Compound	System	Theory	Remark	Result
a-InGaZnO4 (cooling rate 270 K/ps)	O atom (bonded to 1 In and 2 Ga at 1.85 to 2.08 Å), quenched, defect-free, sample ID 8	LAK on r2SCAN geometries	such values missed their lab check; a learned potential made the glass	¹⁷O C_Q 5.05 MHz
amorphous indium-zinc oxide (1:3 In:Zn)	O atom (bonded to 1 In and 3 Zn; 3.73 Å from the defect) at interstitial H (charge -1; as H on metal; nearest metals Zn at 1.6 Å, Zn at 1.9 Å, In at 2.9 Å, Zn at 3.0 Å and Zn at 3.0 Å)	HSE06 on r2SCAN geometries	such values missed their lab check; a learned potential made the glass; usually not the lowest form at this charge	¹⁷O C_Q 1.96 MHz
amorphous In-Zn oxide (In:Zn = 2:1)	O atom (bonded to 1 In and 3 Zn; 3.55 Å from the defect) at interstitial H (charge +1; as a hydroxyl; nearest metals Zn at 2.4 Å, In at 2.7 Å, In at 2.7 Å, Zn at 2.8 Å and In at 2.9 Å)	LAK on r2SCAN geometries	such values missed their lab check; a learned potential made the glass; includes a lasting rearrangement of the glass	¹⁷O C_Q 1.90 MHz
In2O3 in the amorphous state	O atom (bonded to 4 In; 3.07 Å from the defect) at an O vacancy holding one H (charge -1; as H on metal; the missing O was bonded to 3 In; nearest metals In at 1.4 Å, In at 1.9 Å, In at 2.3 Å, In at 3.1 Å and In at 3.8 Å)	HSE06 on r2SCAN geometries	such values missed their lab check; a learned potential made the glass; metals trap two of the electrons, and in HSE06 such forms are almost never as stable as charge +1	¹⁷O C_Q 2.96 MHz
amorphous mixed oxide of indium, gallium and zinc in the atomic proportions 1:1:4	O atom (bonded to 4 Zn; to 3 Zn without the defect; 2.82 Å from the defect) at an O vacancy holding one H (charge -1; as H on metal; the missing O was bonded to 1 In and 3 Zn; nearest metals Zn at 1.6 Å, Zn at 1.8 Å, In at 2.0 Å, Zn at 2.1 Å and Zn at 3.5 Å)	r2SCAN	such values missed their lab check; a learned potential made the glass; it may ionize in a larger cell; metals trap two of the electrons, and in HSE06 such forms are almost never as stable as charge +1	¹⁷O C_Q 2.33 MHz; quadrupolar asymmetry 0.66
amorphous indium-gallium oxide (1:1 In:Ga)	O atom (bonded to 3 Ga at 1.83 to 2.05 Å) (the higher in coupling of 2 such), quenched, defect-free, sample ID 3	r2SCAN with semicore states	such values missed their lab check; a learned potential made the glass	¹⁷O C_Q 4.92 MHz
amorphous indium-gallium oxide (3:1 In:Ga)	O atom (bonded to 2 In and 1 Ga at 1.82 to 2.13 Å), quenched, defect-free, sample ID 3	r2SCAN with semicore states	such values missed their lab check; a learned potential made the glass	¹⁷O C_Q -3.19 MHz
amorphous mixed oxide of indium, gallium and zinc in the atomic proportions 1:4:1	O atom (bonded to 2 Ga and 1 Zn; 3.51 Å from the defect) at interstitial H (charge -1; as a hydroxyl; nearest metals Ga at 2.4 Å, Ga at 2.4 Å, Ga at 2.4 Å, Ga at 2.5 Å and Ga at 2.8 Å)	r2SCAN	such values missed their lab check; a learned potential made the glass; it may ionize in a larger cell; metals trap two of the electrons, and in HSE06 such forms are almost never as stable as charge +1	¹⁷O C_Q 5.48 MHz; quadrupolar asymmetry 0.71
amorphous mixed oxide of indium, gallium and zinc in the atomic proportions 5:1:6	O atom (bonded to 2 In and 1 Zn at 1.91 to 2.09 Å), quenched, defect-free, sample ID 4	r2SCAN	such values missed their lab check; a learned potential made the glass	¹⁷O C_Q 5.18 MHz; quadrupolar asymmetry 0.69
amorphous mixed oxide of indium, gallium and zinc in the atomic proportions 2:1:1	O atom (bonded to 3 In and 1 Ga; 2.45 Å from the defect) at an O vacancy (charge 0; the missing O was bonded to 3 In; nearest metals In at 1.7 Å, In at 1.9 Å, In at 2.3 Å, In at 3.1 Å and Ga at 3.3 Å)	HSE06 on r2SCAN geometries	such values missed their lab check; a learned potential made the glass	¹⁷O C_Q 2.63 MHz
amorphous mixed oxide of indium, gallium and zinc in the atomic proportions 5:1:3	O atom (bonded to 2 In and 2 Zn; 3.66 Å from the defect) at interstitial H (charge +1; as a hydroxyl; nearest metals In at 2.5 Å, In at 2.5 Å, In at 3.0 Å, In at 3.0 Å and In at 3.0 Å)	HSE06 on r2SCAN geometries	such values missed their lab check; a learned potential made the glass	¹⁷O C_Q 2.51 MHz
amorphous mixed oxide of indium, gallium and zinc in the atomic proportions 1:1:2	O atom (bonded to 1 Ga and 2 Zn; 3.45 Å from the defect) at an O vacancy holding one H (charge +1; as H on metal; the missing O was bonded to 1 In, 1 Ga and 2 Zn; nearest metals Zn at 2.0 Å, Zn at 2.0 Å, In at 2.2 Å, Ga at 2.5 Å and Zn at 3.4 Å)	LAK on r2SCAN geometries	such values missed their lab check; a learned potential made the glass	¹⁷O C_Q 4.07 MHz
amorphous In-Ga-Zn oxide (In:Ga:Zn = 1:3:2)	O atom (bonded to 1 Ga and 2 Zn at 1.82 to 2.05 Å), defect-free, quenched sample 3	HSE06 on r2SCAN geometries	such values missed their lab check; a learned potential made the glass	¹⁷O C_Q 4.67 MHz
amorphous mixed oxide of indium, gallium and zinc in the atomic proportions 3:1:2	O atom (bonded to 1 Ga and 2 Zn; to 1 In, 1 Ga and 2 Zn without the defect; 1.51 Å from the defect) at interstitial H (charge -1; as a hydroxyl; nearest metals Zn at 2.5 Å, Ga at 2.6 Å, Zn at 2.6 Å, Zn at 2.6 Å and In at 2.7 Å)	HSE06 on r2SCAN geometries	such values missed their lab check; a learned potential made the glass; it may ionize in a larger cell; metals trap two of the electrons, and in HSE06 such forms are almost never as stable as charge +1; includes a lasting rearrangement of the glass; the sign means little, as η is near 1	¹⁷O C_Q 3.24 MHz
amorphous mixed oxide of indium, gallium and zinc in the atomic proportions 1:2:1	O atom (of a hydroxyl; neighbours Zn at 1.91 Å (which has 5 O), Ga at 2.02 Å (5 O); H at 0.967 Å; 0.97 Å from the defect) at interstitial H (charge -1; as a hydroxyl; nearest metals Zn at 2.3 Å, Ga at 2.4 Å, Zn at 2.9 Å, In at 2.9 Å and Ga at 3.0 Å)	LAK on r2SCAN geometries	such values missed their lab check; a learned potential made the glass; metals trap two of the electrons, and in HSE06 such forms are almost never as stable as charge +1; includes a lasting rearrangement of the glass	¹⁷O C_Q -7.56 MHz; quadrupolar asymmetry 0.51
amorphous gallium-zinc oxide (2:1 Ga:Zn)	O atom (bonded to 2 Ga and 1 Zn at 1.83 to 2.02 Å), quenched, defect-free, sample ID 1	r2SCAN	such values missed their lab check; a learned potential made the glass	¹⁷O C_Q 6.16 MHz; quadrupolar asymmetry 0.20